Simulation summary

[DFT-LDA] VSSe (P-6m2), +1% biaxial strain in the (0001) plane: calculated band gap Eg = 0.00 eV
[DFT (PBEsol)] cubic perovskite SrNbO3 (Pm-3m), +0.8% uniaxial strain along [111]: energy difference ΔE with respect to the unstrained lattice = 0.368 meV/atom, σ (uniaxial, tension positive) = 1.267 GPa
[rev-vdW-DF2] Zr3Ta3Sb4 (Amm2) (remark: doubtful): electronic DOS in a window of about ±0.2 eV centered on the Fermi energy = 0.775 states/eV per atom
[DFT (PBE)] C15 Mn2Zr (Fd-3m): magnetic moment = 0.49 μB per atom
[HSE06@PBE] Al4Se3S (P3m1), -3% biaxial strain in the (0001) plane: calculated band gap Eg = 2.16 eV
[DFT (r2SCAN)] C2HfSi (P63mc): min. optical phonon freq. at Γ (imag. as negative) = 51.17 cm⁻¹
[GLLB-SC] VReS4, sheet: me* = 0.51 m0
[PET-OMAD-S+D3(BJ) (machine-learned potential)] ordered WS0.25Se1.75 (Pm): V/N = 18.6 Å^3/atom